DFT results

Compound; Symmetry; Case; Functional; net spin moment [μ_B/atom]
CrPbS2; R-3m; -; HSE12s; 0.74
TaNi2Al; Fm-3m; on the lattice of HfNi2Al; GGA-PBEsol; 0.00
Co2AlSi; P4/mmm; -; LDA (VWN); 0.24
tetragonal AgFeSb; P4/nmm; -; r2SCAN+rVV10; 0.89